Calculated properties

When Ta8AgAu3 (space group P1) is calculated with EAM (force field) (remark: doubtful: it relaxed to a cell whose proportions differ from the given one's by over 8%), the polycrystalline transverse sound velocity is 1.732 km s⁻¹ and the Debye temperature ΘD from the average sound velocity is 220.2 K.